Calculated properties

* α-gallium nitride, Ti substitutional on Ga (TiGa), charge 0, spin 1/2, about Cs symmetry, nucleus: N with 3 Ga at 1.93 to 1.96 Å and 1 Ti at 1.99 Å, 1.99 Å from the atom with the most spin: r²SCAN on HSE06 geometries (remark: in a test radical the isotropic part was over 25% off the all-electron value) isotropic ¹⁴N hyperfine coupling a -3.13 MHz, axial ¹⁴N hyperfine coupling b (A∥ = a + 2b) 0.29 MHz
* beta-silicon nitride, P substitutional on N (PN), charge -1, spin 1/2, on the N site with 3 Si at a mean 1.74 Å, about C1 symmetry, nucleus: N with 3 Si at 1.70 to 1.75 Å, 1.75 Å from the atom with the most spin: DD-PBE0 on HSE06 geometries (remark: this charge is never the stable one) isotropic ¹⁴N hyperfine coupling a 79.6 MHz, axial ¹⁴N hyperfine coupling b (A∥ = a + 2b) 3.44 MHz, net spin on the atom (in its Voronoi cell) 0.095 electrons